{"formula": "theta-Al₂O₃", "sg": "C2/m, monoclinic", "case": "Si_Al–Mg_Al center, charge -1, spin 1/2, on the Al site with 4 O at a mean 1.77 Å and the Al site with 6 O at a mean 1.93 Å, about C1 symmetry, nucleus: Mg with 6 O at 2.00 to 2.13 Å, part of the defect, 3.36 Å from the atom with the most spin", "xc": "PBEsol on HSE06 geometries", "remark": "this charge is never the stable one; the isotropic part lacks core polarization", "isotropic hyperfine constant a(²⁵Mg) [MHz]": -0.40, "b(²⁵Mg) = (A∥ − a)/2 [MHz]": -0.05}
{"formula": "beta-Ga₂O₃", "sg": "C2/m, monoclinic", "case": "Mg_Ga–In_Ga center, charge +1, spin 1, on the Ga site with 6 O at a mean 2.00 Å and the Ga site with 6 O at a mean 2.00 Å, about C1 symmetry, nucleus: Mg with 6 O at 1.96 to 2.15 Å, part of the defect, 2.15 Å from the atom with the most spin", "xc": "DD-PBE0 on HSE06 geometries", "remark": "the isotropic part lacks core polarization", "isotropic hyperfine constant a(²⁵Mg) [MHz]": 1.98, "b(²⁵Mg) = (A∥ − a)/2 [MHz]": 0.14}
{"formula": "rock-salt MgO", "case": "F_O–B_Mg center, charge -1, spin 1/2, about Cs symmetry, nucleus: Mg with 5 O at 2.02 to 2.42 Å and 1 B at 2.25 Å, 2.25 Å from the atom with the most spin", "xc": "DD-PBE0 on HSE06 geometries", "remark": "the isotropic part lacks core polarization", "isotropic hyperfine constant a(²⁵Mg) [MHz]": -49.2, "b(²⁵Mg) = (A∥ − a)/2 [MHz]": -2.41}
{"formula": "baddeleyite-type HfO₂", "case": "Ta_Hf–Mg_Hf center, charge -2, spin 1/2, about C1 symmetry, nucleus: Mg with 6 O at 2.04 to 2.26 Å, part of the defect, 3.15 Å from the atom with the most spin", "xc": "HSE06 hybrid DFT", "remark": "the isotropic part lacks core polarization", "isotropic hyperfine constant a(²⁵Mg) [MHz]": -1.22, "b(²⁵Mg) = (A∥ − a)/2 [MHz]": -0.14}